| Crystal | Symmetry | Case | Method | Result |
|---|---|---|---|---|
| Ca6BiGe8O24 | C2 | - | HSE06 | volume per atom 12 A^3/atom |
| CuBe2GaTe4 | Pc | H at an interstitial site (H_i) | r²SCAN, against HSE06's band edges | donor depth below E_c 1.03 eV; ionization energy of the deepest defect level, measured from the nearer band edge 0.60 eV; acceptor level above the VBM 0.60 eV; formation energy of H_i⁺ at the VBM 1.47 eV |
| TlV3O8 | P21/m | element: O, hole: whole | r²SCAN, with a whole hole | first-inflection energy of the oxygen K absorption edge with a full 1s core hole 529.7 eV; position of the first O K-edge XANES peak (full core hole) 530.3 eV; O K-edge XANES first-peak cross section (full core hole) 1.074 Mb; energy of the strongest O K-edge peak (full core hole) 530.3 eV |
| TiGeSiO6 | P321 | - | HSE06 | net spin moment 0.0 μB per atom |
| PbCd5O4(BO3)2 | Pnma | (110) facet | r²SCAN | E_vac − E_VBM 6.0 eV |
| Li6TeS2 | P3112 | - | HSE06 | net spin moment 0.0 μB per atom |
| PbSb2Te4 | R-3m | - | r²SCAN+rVV10 | volume per atom 33 A^3/atom |
| NaCaSn3GeAs4 | R3m | - | r²SCAN+rVV10 | shear modulus 33 GPa; E 80 GPa |